Simulation summary

## hydroxylated α-cristobalite SiO<sub>2</sub>(101) (single silanols, 4.9 OH/nm²), band of the bend of OH bonded to Ga and Si (one mode per cell) at the reacting site after the step Ga-O-H* + HfCl4 → Ga-O-HfCl3* + HCl (earlier: GaMe3 binds at O-H and loses Me as CH4, then H2O replaces the grafted group's Me with OH, releasing CH4 (twice)), cell area 1.6 nm²
GGA-PBEsol results
remark: not checked against measurements; another conformer than in r2SCAN+rVV10; the product may have lower forms
I<sub>IR</sub> per cell (E ⊥ surface): 15 km/mol